Simulation summary

- MnC10O2N8H8 in P-1: r2SCAN+rVV10 shifted to the HSE06 gap refractive index in the long-wavelength limit 1.89, electronic dielectric constant 3.58, real part of the complex refractive index at 589 nm 2.09, Δn (long-wavelength limit) 0.754, optical birefringence at 589 nm 1.113, direct-transition absorption onset at α = 1 × 10⁴ cm⁻¹ 2.59 eV
- ZrOSCl6 in P21/c: r2SCAN+rVV10 shifted to the HSE06 gap refractive index in the long-wavelength limit 1.82, electronic dielectric constant 3.31, real part of the complex refractive index at 589 nm 1.87, Δn (long-wavelength limit) 0.161, optical birefringence at 589 nm 0.181, Abbe number (ν_d) 24
- Li3CuAt4 in I-42m: r2SCAN shifted to the HSE06 gap + spin-orbit coupling refractive index in the long-wavelength limit 2.02, electronic dielectric constant 4.07, real part of the complex refractive index at 589 nm 2.12, Δn (long-wavelength limit) 0.000, optical birefringence at 589 nm 0.001, direct-transition absorption onset at α = 1 × 10⁴ cm⁻¹ 2.72 eV
- Mn2V2O7 (manganese pyrovanadate) in P21/c: r2SCAN+U shifted to the HSE06 gap refractive index in the long-wavelength limit 2.24, electronic dielectric constant 5.04, real part of the complex refractive index at 589 nm 2.44, Δn (long-wavelength limit) 0.103, optical birefringence at 589 nm 0.126, direct-transition absorption onset at α = 1 × 10⁴ cm⁻¹ 2.72 eV
- TiRuTe in F-43m: r2SCAN shifted to the HSE06 gap refractive index in the long-wavelength limit 4.03, electronic dielectric constant 16.3, real part of the complex refractive index at 589 nm 5.50, direct-transition absorption onset at α = 1 × 10⁴ cm⁻¹ 2.04 eV, calculated blueshift of the absorption onset from the bandgap 0.36 eV, direct-transition absorption onset at α = 10 × 10⁴ cm⁻¹ 2.20 eV
- trigonal lanthanum fluoride: r2SCAN shifted to the HSE06 gap refractive index in the long-wavelength limit 1.59, electronic dielectric constant 2.51, real part of the complex refractive index at 589 nm 1.59, Δn (long-wavelength limit) 0.002, optical birefringence at 589 nm 0.002, Abbe number (ν_d) 110 [measured: refractive index = 1.592 (single crystal, at 1064 nm, 300 K)]
- Na2(NH3)8P3H3 in P21/m: r2SCAN+rVV10 shifted to the HSE06 gap refractive index in the long-wavelength limit 1.75, electronic dielectric constant 3.05, real part of the complex refractive index at 589 nm 1.81, Δn (long-wavelength limit) 0.170, optical birefringence at 589 nm 0.226, Abbe number (ν_d) 16
- AgCo2GaF8 in C2/m: r2SCAN+U shifted to the HSE06 gap refractive index in the long-wavelength limit 1.55, electronic dielectric constant 2.40, real part of the complex refractive index at 589 nm 1.56, Δn (long-wavelength limit) 0.024, optical birefringence at 589 nm 0.025, Abbe number (ν_d) 52